Calculated properties

Calculations on the Mg(Si)–P(Si) center in 4H-carborundum (4H polytype, charge 0, C1 symmetry, atom: the defect's P, with 4 C as neighbours) with PBEsol at r2SCAN's lattice yield an ωE (stiffest axis, all other atoms clamped) of 552 cm^-1.